With band alignment (HSE06, as a correction to r²SCAN+rVV10), we obtain for a (21-34) slab of Mo1 O6 Sr3 [R-3] (remark: about 0.5 eV more on a face of like energy) an E_CBM − E_CBM(CdTe) for the most stable facet in HSE06 of 2.37 eV.
Calculations on a (010) slab of Na2 P2 Ti1 [Ibam] (against: CdTe) with band alignment (HSE06, as a correction to r²SCAN+rVV10) yield an E_CBM − E_CBM(CdTe) for the most stable facet in HSE06 of 1.32 eV, a VBO for holes coming from CdTe (HSE06, most stable face) of -2.00 eV and a minimum band offset relative to CdTe (HSE06) of -2.00 eV.
Calculations on a (121) slab of orthorhombic ErCrO3 with band alignment (HSE06, as a correction to r²SCAN+U+rVV10) (remark: about 0.4 eV more on a face of like energy; 4f levels left out) yield an E_CBM − E_CBM(CdTe) for the most stable facet in HSE06 of 1.76 eV.
Calculations on the (0001) surface of RbAlMo2O8 [P-3m1] (against: CdTe) with band alignment (HSE06, as a correction to r²SCAN+rVV10) yield an E_CBM − E_CBM(CdTe) for the most stable facet in HSE06 of 2.39 eV, a VBO for holes coming from CdTe (HSE06, most stable face) of 1.45 eV and a minimum band offset relative to CdTe (HSE06) of 1.45 eV.
Calculations on a (10-110) slab of Ca4 O5 Zn1 [R-3m] (against: CdTe) with band alignment (HSE06, as a correction to r²SCAN+rVV10) yield an E_CBM − E_CBM(CdTe) for the most stable facet in HSE06 of 3.94 eV, a VBO for holes coming from CdTe (HSE06, most stable face) of -0.53 eV and a minimum band offset relative to CdTe (HSE06) of -0.53 eV.